Computed values

ordered PbTe0.25S0.75 (#221); GGA-PBEsol (remark: doubtful: the cell and its end members may not have kept one structure); alloy formation enthalpy from the Fm-3m parent compounds PbS and PbTe: 72.15 meV atom⁻¹
ordered PbTe0.75S0.25 (#221); GGA-PBEsol (remark: doubtful: the cell and its end members may not have kept one structure); alloy formation enthalpy from the Fm-3m parent compounds PbS and PbTe: 61.46 meV atom⁻¹